Computed values

RPBE run on Ta₂FeNiGe₂ (tantalum iron nickel germanide) (No. 31), (120) slab (remark: on (120), next to Fe, Ni and Ta) finished: DFT-RPBE N₂ dissociation barrier starting from the gas-phase molecule = 1.17 eV, RPBE activation energy for N₂* dissociation = 1.53 eV, E_TS for N₂ dissociation in RPBE = 1.17 eV, final-state energy E_FS for N₂ dissociation (adjacent fragments, RPBE) = 0.51 eV
RPBE run on ZrNb₇In₂₀ intermetallic (No. 25), (113) slab (remark: on the first side of (113), next to In and Nb) finished: DFT-RPBE N₂ dissociation barrier starting from the gas-phase molecule = 1.18 eV, RPBE activation energy for N₂* dissociation = 1.68 eV, E_TS for N₂ dissociation in RPBE = 1.18 eV, final-state energy E_FS for N₂ dissociation (adjacent fragments, RPBE) = -0.43 eV
RPBE run on half-Heusler ZrRuTe, (110) slab (remark: on (110), nearest to Zr) finished: DFT-RPBE N₂ dissociation barrier starting from the gas-phase molecule = 2.16 eV, RPBE activation energy for N₂* dissociation = 2.86 eV, E_TS for N₂ dissociation in RPBE = 2.16 eV
RPBE run on CaYNi₄Si₄ (calcium yttrium nickel silicide) (No. 65), (131) slab (remark: on (131), next to Ca, Si and Y) finished: DFT-RPBE N₂ dissociation barrier starting from the gas-phase molecule = 1.36 eV, RPBE activation energy for N₂* dissociation = 1.64 eV, E_TS for N₂ dissociation in RPBE = 1.36 eV
RPBE run on La2Ni2Cu (Cmcm), (010) surface (remark: on (010), next to La and Ni) finished: DFT-RPBE N₂ dissociation barrier starting from the gas-phase molecule = 0.42 eV, RPBE activation energy for N₂* dissociation = 1.17 eV, E_TS for N₂ dissociation in RPBE = 0.42 eV, final-state energy E_FS for N₂ dissociation (adjacent fragments, RPBE) = -1.48 eV
RPBE run on NiRh₃ intermetallic (No. 63), (001) slab (remark: on (001), nearest to Ni and Rh) finished: DFT-RPBE N₂ dissociation barrier starting from the gas-phase molecule = 2.17 eV, RPBE activation energy for N₂* dissociation = 2.44 eV, E_TS for N₂ dissociation in RPBE = 2.17 eV
RPBE run on EuCo5 (P6/mmm), (10-10) surface (remark: on the EuCo side of (10−10), next to Co and Eu) finished: DFT-RPBE N₂ dissociation barrier starting from the gas-phase molecule = 0.80 eV, RPBE activation energy for N₂* dissociation = 1.74 eV, E_TS for N₂ dissociation in RPBE = 0.80 eV, final-state energy E_FS for N₂ dissociation (adjacent fragments, RPBE) = -0.67 eV
RPBE run on S1 Sc1 Se1 Y1 (No. 160), (01-12) slab (remark: on the Y side of (01−12), next to Sc and Y) finished: DFT-RPBE N₂ dissociation barrier starting from the gas-phase molecule = 0.24 eV, RPBE activation energy for N₂* dissociation = 1.61 eV, E_TS for N₂ dissociation in RPBE = 0.24 eV, final-state energy E_FS for N₂ dissociation (adjacent fragments, RPBE) = -3.99 eV
RPBE run on ScCoGa intermetallic (No. 62), (101) slab (remark: on (101), next to Co and Sc) finished: DFT-RPBE N₂ dissociation barrier starting from the gas-phase molecule = 0.06 eV, RPBE activation energy for N₂* dissociation = 1.04 eV, E_TS for N₂ dissociation in RPBE = 0.06 eV, final-state energy E_FS for N₂ dissociation (adjacent fragments, RPBE) = -1.04 eV
RPBE run on ScTiCo₂Si₂ (scandium titanium cobalt silicide) (No. 11), (001) slab (remark: on (001), next to Co and Sc) finished: DFT-RPBE N₂ dissociation barrier starting from the gas-phase molecule = 0.05 eV
RPBE run on Zr₄Tc₇Ge₆ (zirconium technetium germanide) (No. 229), (110) slab (remark: on the Tc side of (110), with the saddle 0.26 eV below the gas) finished: DFT-RPBE N₂ dissociation barrier starting from the gas-phase molecule = 0.00 eV
RPBE run on SrSmTl₂ intermetallic (No. 123), (111) slab (remark: on (111), next to Sm, Sr and Tl) finished: DFT-RPBE N₂ dissociation barrier starting from the gas-phase molecule = 1.93 eV, RPBE activation energy for N₂* dissociation = 2.18 eV, E_TS for N₂ dissociation in RPBE = 1.93 eV